With DFT (PBE), we obtain for Cs1 Rb1 (P4/mmm) a lowest zone-center optical phonon frequency (negative if imaginary) of 37.17 1/cm.
Calculations on fluorite MgF2 (Fm-3m) with PET-MAD-S 1.6 (machine-learned potential) yield a lowest zone-center optical phonon frequency (negative if imaginary) of 272.1 1/cm.